DFT results

r²SCAN on r²SCAN+rVV10 geometries run on clean CoSi2(111) surface with Si–Co–Si trilayer termination, surface Si atom (bonded to 3 Co and Si, and to Hf of the adsorbate; level with the adsorbate-free surface's top heavy atom) beside intact adsorbed HfI4, areal coverage of 0.91 per square nanometer (remark: at best metastable, as a reacted form is lower) finished: Bader charge of Si (ground state) = 0.43 e, Bader charge of Si (with the core hole, counting its charge) = -0.43 e
RPBE on r²SCAN geometries run on MoC (P-6m2, #187), vacancy-mediated migration of Ga, replacing molybdenum, with a molybdenum-site vacancy as its partner (remark: not checked against measurements; the host rearranges differently round the pair and the lone vacancy) finished: solute-vacancy binding energy (positive if they attract) = 0.76 eV
r²SCAN+rVV10 run on (2×2) reconstruction of clean GaAs(111)A, reaction AsH3(g) → AsH2* + H* (dissociative adsorption; AsH2 goes to the Ga atom and H to the As atom) at two bonded surface atoms (bare Ga and bare As), slab model with a 1.66 nm² lateral cell finished: As-Ga distance at the transition state (a bond that the reaction forms) = 2.52 Å, H-As distance at the transition state (a bond that the reaction forms) = 1.77 Å, As-H distance at the transition state (a bond that the reaction breaks) = 1.84 Å, lower bound on the transition state's imaginary frequency = 761 cm-1
HSE06 + one-dimensional multiphonon theory run on zinc-blende SiGe, Ir_Si, atomically ordered alloy, net magnetization 1 μB/cell (q = 0), 0 μB/cell (q = -1) (remark: the same atoms are lower as another defect; the spin is unsure; from an extrapolated curve; depends on where the coupling is taken; such values missed their lab check badly, and real capture can be far faster) finished: direct multiphonon capture cross-section at 300 K (electron capture at charge 0) = 5e-15 cm², direct multiphonon capture cross-section at 150 K (electron capture at charge 0) = 5.5e-15 cm², direct multiphonon capture cross-section at 450 K (electron capture at charge 0) = 4.1e-15 cm², direct multiphonon capture coefficient at 300 K (electron capture at charge 0) = 1e-07 cm³/s, activation energy of the capture cross-section near 300 K (electron capture at charge 0) = -0.01 eV
HSE06 hybrid DFT run on Ge on Si's site near the interface of pseudomorphic Si0.75Ge0.25 on Si(001), site with 4 bonded Si neighbours, 2.0 Å into Si from interface 1 (remark: one site in one model) finished: net spin moment (charge state 0) = 0.00 μB, length of the Ge atom's shortest bond, to Si (charge state 0) = 2.392 Å, intrinsic atomic orbital (IAO) charge of the Ge atom (charge state 0) = -0.09 e
HSE06 on r²SCAN geometries run on amorphous indium zinc oxide with an atomic In:Zn ratio of 2:1, In atom (neighbours O at 2.05, 2.09, 2.18, 2.29 and 2.34 Å; nearest metal In at 3.20 Å; 2.47 Å from the defect) at an O vacancy (charge +2; the missing O was bonded to 4 In and 1 Zn; nearest metals In at 2.3 Å, In at 2.3 Å, Zn at 2.4 Å, In at 2.4 Å and In at 2.5 Å) (remark: such values missed their lab check, which had only other elements; a learned potential made the glass) finished: quadrupole coupling C_Q of ¹¹⁵In = -312 MHz, field-gradient asymmetry η = 0.65
r²SCAN ΔSCF on HSE06 geometries run on HfO2 layer on the (001) surface of silicon, Hf atom (bonded to 5 O at 1.99 to 2.08 Å and 1 Cl at 2.73 Å; bonded to the added Cl; 2.5 Å into the amorphous HfO2 from the interface) at a Si dangling bond (backed by three Si) with added Cl (charge 0; at the interface) in a stack (remark: atoms' shifts narrowly missed their lab check; one small model of the interface; without the defect, a final state kept from drawing electrons into an empty level; the frozen core made Hf's shifts 21% too large in test molecules) finished: core-level Hf 4f binding-energy shift (relative to the same atom without the defect) = -0.22 eV
HSE06//r²SCAN+rVV10 run on initially bare tetragonal SrTiO3(001), TiO2-ended, after adsorbing 2.5 HBr per nm², 1.21 nm² cell (remark: a rebuilt layer, which a real surface needn't reach) finished: shift of the vacuum level from the unmodified surface (against the potential deep in the slab) = 1.15 eV